[r2SCAN] KCr3Mn4O12 (Im-3): largest spin moment on one atom = 3.470 μB
[HSEsol] Pb2FeNbO6 (Pmm2), spins alternating (001) planes: largest spin moment on one atom = 4.181 μB [measured: PbFe0.5Nb0.5O3 (alloy, rhombohedral perovskite, R3): ordered moment = 2.55 μB (polycrystal, for Fe, 4.2 K, neutron diffraction)]
[r2SCAN] YV4Mn3O12 (C2/m): largest spin moment on one atom = 4.440 μB
[PBE] Ruddlesden–Popper Sr3Ru2O7 (I4/mmm) (remark: doubtful): largest spin moment on one atom = 1.072 μB
[PBE+U] CoZnO2 (Cm): largest spin moment on one atom = 2.532 μB
[PBE+U] EuRhBC (P41): largest spin moment on one atom = 6.650 μB
[PBE] Co2HfGe2 (Pbcm): largest spin moment on one atom = 0.000 μB
[LDA] Co4Al3Fe (P4/mmm), (100) biaxial strain, ε = +3%: largest spin moment on one atom = 2.837 μB
[PBE] Ti2Fe2Hf2Ge5 (Ibam): largest spin moment on one atom = 2.160 μB
[r2SCAN] Sr4Fe6O13 (Fmm2): largest spin moment on one atom = 3.970 μB
[PBE+U] MgCd3MnO6 (R-3c): largest spin moment on one atom = 3.120 μB
[PBE+U] Li2V3BiO8 (C2/c): largest spin moment on one atom = 1.860 μB